Computed values

At the r2SCAN+U and HSE06 level, Ca3ZnMnO6 (space group R-3c, rhombohedral) shows a strongest infrared line of 290 cm-1, a strongest infrared line's intensity of 1601 km/mol, a total infrared intensity of 8566 km/mol and a highest polar longitudinal frequency of 691 cm-1.
At the r2SCAN+rVV10 and r2SCAN level, K2AgP (space group Cmcm, orthorhombic) shows a strongest infrared line of 252 cm-1, a strongest infrared line's intensity of 216 km/mol, a total infrared intensity of 717 km/mol and a highest polar longitudinal frequency of 328 cm-1.
At the DFT (r2SCAN) level, PtIn6Ga2O8 (space group Fm-3m) shows a strongest infrared line of 357 cm-1, a strongest infrared line's intensity of 10838 km/mol, a total infrared intensity of 12979 km/mol and a highest polar longitudinal frequency of 567 cm-1.
At the r2SCAN and HSE06 level, Ba4PdTaO8 (space group Cmmm, orthorhombic) shows a strongest infrared line of 534 cm-1, a strongest infrared line's intensity of 2025 km/mol, a total infrared intensity of 14033 km/mol and a highest polar longitudinal frequency of 661 cm-1.
According to DFT (r2SCAN), Ca2NBr (space group R-3m, rhombohedral) has a strongest infrared line of 303 cm-1, a strongest infrared line's intensity of 2035 km/mol, a total infrared intensity of 2741 km/mol and a highest polar longitudinal frequency of 501 cm-1.
According to r2SCAN+rVV10 and r2SCAN, Pb2Fe(CN)6 (space group P-3, trigonal) has a strongest infrared line of 2072 cm-1, a strongest infrared line's intensity of 6034 km/mol, a total infrared intensity of 11000 km/mol and a highest polar longitudinal frequency of 2112 cm-1.
At the r2SCAN and PBEsol level, GdTa3O9 (space group C2/m, monoclinic) shows a strongest infrared line of 230 cm-1, a strongest infrared line's intensity of 2690 km/mol, a total infrared intensity of 19637 km/mol and a highest polar longitudinal frequency of 938 cm-1.
At the DFT (r2SCAN) level, Zn2GeO4 (space group P4122) shows a strongest infrared line of 436 cm-1, a strongest infrared line's intensity of 744 km/mol, a total infrared intensity of 4307 km/mol and a highest polar longitudinal frequency of 710 cm-1.